DFT results

PBEsol predicts that Ga4PAsSb2 (Cm) (+6.75% shear strain between [001] and [010]) has an energy relative to the unstrained cell of 13.23 meV/atom and a shear stress of 2.521 GPa.